Computed values

Hf3Ti4N7 (C2/m); r2SCAN; DOS near E$_F$ (about ±0.4 eV): 0.401 states/eV per atom
SrLaCuO4 (Cmcm); rSCAN; DOS near E$_F$ (about ±0.4 eV): 0.247 states/eV per atom
zirconium niobium nitride ZrNbN$_2$ (#156), +6.75% shear strain between [11-20] and [1-100]; PBE; DOS near E$_F$ (about ±0.4 eV): 0.416 states/eV per atom; strain energy: 23.59 meV atom⁻¹; shear stress: 9.726 GPa
intermetallic AuAg$_2$Cu$_2$In$_7$ (#3), -3% biaxial strain in the (001) plane, other dimensions held; r2SCAN+D3(BJ); DOS near E$_F$ (about ±0.4 eV): 0.341 states/eV per atom
intermetallic CrFeGa$_2$ (#123), +2.4% uniaxial strain along [110]; optB86b-vdW; DOS near E$_F$ (about ±0.4 eV): 0.799 states/eV per atom; maximum spin magnetic moment on a single atom: 2.979 μ_B
Hf$_2$CN (#8); revTPSS; DOS near E$_F$ (about ±0.4 eV): 0.219 states/eV per atom
GaAl$_5$N$_4$As$_2$ (#156); PBE; DOS near E$_F$ (about ±0.4 eV): 0.123 states/eV per atom
Cu7Al2Ga2 (P-6m2); PBEsol; DOS near E$_F$ (about ±0.4 eV): 0.218 states/eV per atom
intermetallic TiTa$_5$Ru$_6$ (#10), -1% biaxial strain in the (010) plane; AM05; DOS near E$_F$ (about ±0.4 eV): 0.605 states/eV per atom
barium calcium niobium oxide Ba$_2$CaNb$_3$O$_9$ (#65), +2% uniaxial strain along [100], other dimensions held; PBE; DOS near E$_F$ (about ±0.4 eV): 0.242 states/eV per atom
Re$_2$SSe$_3$ (#164); LDA; DOS near E$_F$ (about ±0.4 eV): 0.660 states/eV per atom
BiNbTe4 (P2_1/m), at p = 1 GPa; revTPSS; DOS near E$_F$ (about ±0.4 eV): 0.622 states/eV per atom
Pt$_2$SSe$_3$ (#6); PBE+D3(BJ); DOS near E$_F$ (about ±0.4 eV): 0.218 states/eV per atom
indium tungsten oxide InWO$_3$ (#221), started as R3c; PBEsol (remark: doubtful); DOS near E$_F$ (about ±0.4 eV): 0.248 states/eV per atom
GeGa$_4$Te$_7$ (#164); r2SCAN; DOS near E$_F$ (about ±0.4 eV): 0.401 states/eV per atom
tungsten triselenide (#191); WC; DOS near E$_F$ (about ±0.4 eV): 0.751 states/eV per atom
LiLaP$_2$O$_7$ (#119), on the lattice of LiLaSb2O7; revTPSS (remark: doubtful); DOS near E$_F$ (about ±0.4 eV): 0.128 states/eV per atom
V3C2 (Pnma); LDA; DOS near E$_F$ (about ±0.4 eV): 0.624 states/eV per atom
AlB$_2$Sb$_3$ (#156); r2SCAN+rVV10; DOS near E$_F$ (about ±0.4 eV): 0.371 states/eV per atom
zinc molybdenum sulfide ZnMoS (#62), on the lattice of ZnBiS; PBEsol; DOS near E$_F$ (about ±0.4 eV): 0.504 states/eV per atom
B6N3AsP2 (Cm), +1% biaxial strain in the (001) plane; LDA; DOS near E$_F$ (about ±0.4 eV): 0.032 states/eV per atom
NbMo3S8 (Imm2), -1% biaxial strain in the (001) plane; GFN1-xTB (tight binding); DOS near E$_F$ (about ±0.4 eV): 0.327 states/eV per atom
Ga$_2$AlB$_3$P$_6$ (#156); PBE; DOS near E$_F$ (about ±0.4 eV): 0.266 states/eV per atom
LiMn2O3 (C2/c); PBEsol (remark: not the ground state); DOS near E$_F$ (about ±0.4 eV): 0.356 states/eV per atom; spin polarisation in the vicinity of the Fermi level: -20.09 %; maximum spin magnetic moment on a single atom: 3.636 μ_B
cobalt nickel silicide CoNiSi$_4$ (#166), -2.4% uniaxial strain along [0001]; PBE; DOS near E$_F$ (about ±0.4 eV): 0.218 states/eV per atom; strain energy: 6.636 meV atom⁻¹; uniaxial stress (tension positive): -6.762 GPa
CeC$_3$O$_6$H$_3$ (#160), +1% biaxial strain in the (0001) plane; PBEsol (remark: doubtful); DOS near E$_F$ (about ±0.4 eV): 0.504 states/eV per atom
intermetallic Fe$_3$Co$_2$Ni$_7$ (#38); PBEsol; DOS near E$_F$ (about ±0.4 eV): 0.823 states/eV per atom; spin polarisation in the vicinity of the Fermi level: -50.26 %; maximum spin magnetic moment on a single atom: 2.750 μ_B
niobium molybdenum selenide NbMoSe$_4$ (#11); PBE; DOS near E$_F$ (about ±0.4 eV): 0.398 states/eV per atom
zirconium cobalt germanide ZrCo$_6$Ge$_6$ (#191), +3% biaxial strain in the (0001) plane, other dimensions held; PBEsol; DOS near E$_F$ (about ±0.4 eV): 0.825 states/eV per atom
Nb6CP5 (P2/m), at 9 GPa; PBEsol; DOS near E$_F$ (about ±0.4 eV): 0.548 states/eV per atom
HfV5CN5 (P3m1), -3.6% biaxial strain in the (0001) plane; RPBE; DOS near E$_F$ (about ±0.4 eV): 0.544 states/eV per atom; strain energy: 40.89 meV atom⁻¹; average in-plane stress (tensile positive): -20.29 GPa
tungsten molybdenum carbide WMo$_3$C$_4$ (#194), -1.2% biaxial strain in the (0001) plane; r2SCAN; DOS near E$_F$ (about ±0.4 eV): 0.311 states/eV per atom; strain energy: 6.482 meV atom⁻¹; average in-plane stress (tensile positive): -8.549 GPa